{"formula": "BaCd2P2", "sg": "I4/mmm", "xc": "PBEsol", "enthalpy of formation [eV per atom]": -0.54}
{"formula": "As2Be3PRbZn", "sg": "Pmm2", "xc": "PET-OMAD-S (machine-learned potential)", "enthalpy of formation [eV per atom]": -0.27}
{"formula": "Ga6ScY2", "sg": "P6/mmm", "xc": "PBEsol", "enthalpy of formation [eV per atom]": -0.65}
{"formula": "Ge3S2Se", "sg": "P4/mmm", "xc": "WC", "remark": "doubtful: it includes the strain energy of another functional's geometry", "enthalpy of formation [eV per atom]": -0.26}
{"formula": "ZrOHI", "sg": "R-3m", "xc": "r2SCAN+rVV10", "remark": "doubtful: it includes the strain energy of another functional's geometry", "enthalpy of formation [eV per atom]": -1.93}
{"formula": "AsO4P", "sg": "Cmcm", "xc": "r2SCAN+rVV10", "enthalpy of formation [eV per atom]": -1.82}
{"formula": "Ga5HfY2", "sg": "I4mm", "xc": "r2SCAN", "enthalpy of formation [eV per atom]": -0.58}
{"formula": "tin sesquiselenide", "sg": "P-3m1", "xc": "rVV10", "enthalpy of formation [eV per atom]": -0.37}
{"formula": "Br2ClGa", "sg": "P1", "xc": "HSE06+D3(BJ)", "enthalpy of formation [eV per atom]": -1.15}
{"formula": "γ-yttrium disilicate", "sg": "P21/c", "xc": "PBEsol", "enthalpy of formation [eV per atom]": -3.30}
{"formula": "AgCu2PS4", "sg": "I-42m", "xc": "PET-OMat-S+D3(BJ) (machine-learned potential)", "enthalpy of formation [eV per atom]": -0.32}
{"formula": "CuGaHf", "sg": "P-6m2", "xc": "r2SCAN+rVV10+SOC", "enthalpy of formation [eV per atom]": -0.46}
{"formula": "MnPd2Pt", "sg": "P4/mmm", "xc": "HSE06", "enthalpy of formation [eV per atom]": -0.54}
{"formula": "MoNi5", "sg": "Cmmm", "xc": "MACE-MPA-0 (machine-learned potential)", "enthalpy of formation [eV per atom]": -0.05}
{"formula": "Nb6PtV", "sg": "Pm-3", "xc": "PBEsol", "enthalpy of formation [eV per atom]": -0.20}
{"formula": "Nb2Tl", "sg": "I4/mmm", "xc": "MACE-MPA-0 (machine-learned potential)", "enthalpy of formation [eV per atom]": 0.22}
{"formula": "CaGeHIn", "sg": "P3m1", "xc": "RPA@r2SCAN", "enthalpy of formation [eV per atom]": -0.31}
{"formula": "Au3In2P5", "sg": "R3m", "xc": "r2SCAN", "enthalpy of formation [eV per atom]": 0.07}
{"formula": "BaCaTe3Zn", "sg": "Cmcm", "xc": "MS-PBEl", "enthalpy of formation [eV per atom]": -1.33}
{"formula": "K3NaTe4O10", "sg": "Pm", "xc": "r2SCAN", "enthalpy of formation [eV per atom]": -1.29}
{"formula": "CdKNaS2", "sg": "P2/c", "xc": "MACE-MPA-0 (machine-learned potential)", "enthalpy of formation [eV per atom]": -0.85}
{"formula": "AuBO2", "sg": "Cc", "xc": "PBEsol", "enthalpy of formation [eV per atom]": -1.37}
{"formula": "BaO3Ta", "sg": "Pm-3m", "xc": "r2SCAN", "enthalpy of formation [eV per atom]": -3.14}
{"formula": "B2GeMgO6", "sg": "R-3", "xc": "LDA", "remark": "doubtful: it includes the strain energy of another functional's geometry", "enthalpy of formation [eV per atom]": -2.68}